Computed values

Calculations on lanthanum substituting for lead in galena (lead sulfide) in #225 with r2SCAN+rVV10 yield a net atomic charge of La from Bader analysis, defect charge state +1 of 1.90 e.